We ran HSE06 on TlSe-type InGaTe$_2$ (space group I4/mcm) and found that its ΔE$_f$ is -0.37 eV atom⁻¹.
We ran r2SCAN+U on orthorhombic Fe1 Li1 Ni2 O4 (space group Imma) (remark: the magnetic order is undecided) and found that its total magnetic moment per atom is 0.62 Bohr magnetons per atom.
We ran HSE06 on Ag2ZnSiO4 (space group Pc) and found that its calculated direct band gap is 2.34 eV.
We ran r2SCAN+rVV10 on trigonal F6 Hg3 Sb1 (space group P$\bar{3}$m1) and found that its density is 7.17 g/cm^3, its E$_{hull}$ (compound itself excluded from the hull) is 29 meV atom⁻¹, its cohesive energy of the solid is 2.84 eV atom⁻¹ and its density of states at the Fermi energy is 0.12 per eV per atom.
We ran r2SCAN on double perovskite Ca$_2$ZnWO$_6$ and found that its r2SCAN-calculated ε$_{inf}$ is 4.51.
When AlB2-type CaB$_2$ is calculated with r2SCAN, the lowest plasma energy E$_p$ over electric-field directions is 2.77 eV, the solar absorptance α$_s$ (flat surface) is 51 %, the plasmonic FOM (−Re ε/Im ε) at 800 nm is 0.58, the reflectivity R(λ = 800 nm) is 50 %, the T$_{vis}$ (daylight, 10 nm thick film) is 55 % and the 800 nm reflectivity contrast between light polarizations is 47 points.
When hexagonal Ag7 Mg1 (space group P$\bar{6}$m2) is calculated with PBEsol, the phonon-limited electrical resistivity at 300 K in the lowest-resistivity direction is 2.71 micro-ohm cm and the electrical resistivity anisotropy ratio (max/min) is 1.17.
When orthorhombic Lu1 Zn2 (space group Imma) is calculated with r2SCAN, the total magnetic moment per atom is 0.00 Bohr magnetons per atom.
We ran HSE06 on Ge2C (space group P42/ncm) and found that its calculated direct band gap is 1.92 eV.
When trigonal Mg5 N3 O3 Ta1 (space group P31m) is calculated with r2SCAN+rVV10, the V/N is 12.5 Å^3/atom.
We ran rev-vdW-DF2 on orthorhombic F6 K1 Mg1 Rh1 (space group Pna2$_1$) and found that its ΔE$_f$ is -2.62 eV atom⁻¹.
We ran r2SCAN on monoclinic Cu1 Li1 Pt2 (space group P2/m) and found that its ħω_p (r²SCAN) is 6.57 eV, its electrical resistivity of a square nanowire 8 nm wide at 300 K (r2SCAN) is 7.8 micro-ohm cm, its electrical resistivity due to phonon scattering at 77 K, calculated with Ziman's formula and the r2SCAN functional is 0.82 micro-ohm cm, its r2SCAN phonon-limited TCR at 300 K is 0.356 % per K, its Drude momentum relaxation time at T = 300 K calculated with r²SCAN is 23.4 fs and its electrical resistivity anisotropy ratio (max/min) is 2.93.
When tetragonal Al1 Ga1 Pt1 (space group P4$_2$/mmc) is calculated with r2SCAN, the width of the photon-energy interval showing hyperbolic behaviour is 0.00 eV, the C* (CIE L*C*h) is 35, the CIE L* is 93, the a* (CIE 1976 L*a*b*) is -9, the yellowness (b*) is 34 and the lowest plasma energy E$_p$ over electric-field directions is 7.99 eV.
When cubic Al1 O2 Tl1 (space group Fd$\bar{3}$m) is calculated with r2SCAN, the calculated band gap is 2.64 eV.
We ran the Bethe-Salpeter equation (on r2SCAN's bands) on tetragonal Br1 Cl2 Rb1 Tl2 (space group P4/mmm) and found that its E$_b$^BSE (lowest singlet exciton) is 0.260 eV and its energy of the first bright exciton relative to the lowest singlet exciton is 0.000 meV.
When monoclinic O8 Rb1 S2 Sc1 (space group C2/m) is calculated with HSE06, on the structure from r2SCAN+rVV10, of the electrons alone, at long wavelengths, the HSE06 refractive index is 1.557 and the HSE06 birefringence is 0.042. As measured, O8 Rb1 S2 Sc1 (phase not stated) has a refractive index of 1.55 (single crystal, at 589 nm, greatest principal value).
We ran r2SCAN+rVV10 on cubic Ag1 Br4 Li3 (space group Pm$\bar{3}$m) and found that its total magnetic moment per atom is 0.00 Bohr magnetons per atom.
When Tl3(CO3)F (space group P63/m) is calculated with r2SCAN, the calculated band gap is 2.94 eV.
When tetragonal TlInSe$_2$ (space group I4/mcm) is calculated with r2SCAN+rVV10, the electron density-of-states effective mass is 0.426 m_e, the electron effective mass in the lightest direction is 0.406 m_e, the m*$_e$ along the heaviest axis is 0.45 m_e, the energy separation to the next conduction band at the CBM is 1.70 eV, the valence-band DOS effective mass is 0.587 m_e and the effective hole mass m$_h$* along the direction of smallest mass is 0.358 m_e.
We ran r2SCAN on monoclinic O5 S1 Zr1 (space group C2/c) and found that its ΔE$_f$ is -2.36 eV atom⁻¹.
When tetragonal H2 Ir1 Rh2 (space group I4/mmm) is calculated with PBEsol, the V/N is 9.2 Å^3/atom.
When LaTiSbO6 (space group P312) (window: 600 1400) is calculated with r2SCAN, the wavenumber of the most intense Raman band in the 600–1400 cm⁻¹ region is 680 1/cm, the Raman efficiency of the most intense line between 600 and 1400 cm⁻¹ is 302.9 10⁻⁹ per cm and steradian, the total Raman dS/dΩ (non-LO modes, 600–1400 cm⁻¹) is 438.0 10⁻⁹ per cm and steradian, the area of the most intense Raman band in the 600–1400 cm⁻¹ range as a percentage of the full-spectrum area is 40 % and the maximum phonon frequency ω$_{max}$ at the Gamma point (no NAC) is 680 1/cm.
When tetragonal Be2 Pd1 S3 (space group P$\bar{4}$m2) is calculated with strained cells' levels (r2SCAN, without spin-orbit coupling), the DP constant for holes is 0.6 eV.
We ran r2SCAN on monoclinic B1 Li1 O4 Zn2 (space group Pc) and found that its electron density-of-states effective mass is 0.43 m_e, its electron effective mass in the lightest direction is 0.39 m_e, its m*$_e$ along the heaviest axis is 0.49 m_e, its energy separation to the next conduction band at the CBM is 3.50 eV, its valence-band DOS effective mass is 2.64 m_e and its effective hole mass m$_h$* along the direction of smallest mass is 0.89 m_e.